Calculated properties

| crystal | space group | system | experimental value | functional | remark | result |
|---|---|---|---|---|---|---|
| CrKAs2O7 | C2, #5 | -3% (001) biaxial strain | - | GGA-PBEsol | doubtful: the cells may differ in a second way, such as a distortion that only some of them made, so their differences needn't come from the stated change | strain component in the direction normal to (001) 9.309 % |
| CaFeO2 | P4/mmm | on the lattice of CaCuO2 | - | WC | - | net spin moment 0.79 μB/atom |
| indium(III) bromide | - | sheet | - | GGA-PBE | doubtful | hole conductivity effective mass (directional harmonic mean) 1.132 m_0 |
| Sr3CoMnO6 | R-3c | - | - | PBE+U | - | largest atomic spin magnetic moment 4.170 Bohr magnetons |
| PdCo4Pt5 | P4/m, #83 | - | - | DFT-LDA | - | density of states N(E) averaged over approximately E_F ± 0.2 eV 1.492 states/eV per atom; spin polarisation near the Fermi level -49.67 %; largest atomic spin magnetic moment 1.759 Bohr magnetons |
| simple cubic Bi | Pm-3m | - | Bi (R-3m): shear modulus 12.2 GPa (polycrystal, 298 K), Young's modulus 31.7 GPa (in tension) | RPBE+D3 | - | density of states N(E) averaged over approximately E_F ± 0.2 eV 0.566 states/eV per atom; average Fermi velocity 16.67 10⁵ m/s; polycrystalline shear modulus in the Voigt-Reuss-Hill approximation 18.97 GPa; Young's modulus (Voigt–Reuss–Hill average) 50.48 GPa; elastic modulus C11 130.9 GPa; elastic modulus C12 8.98 GPa |
| Mg3Cd3S5Se | P3m1 | - | - | GGA-PBE | - | E_f -1.00 eV per atom |
| Sr2HfRuO6 | C2/m | -0.5% biaxial strain in the (100) plane | - | GGA-PBE | - | density of states N(E) averaged over approximately E_F ± 0.2 eV 0.260 states/eV per atom; spin polarisation near the Fermi level -98.15 %; largest atomic spin magnetic moment 1.449 Bohr magnetons |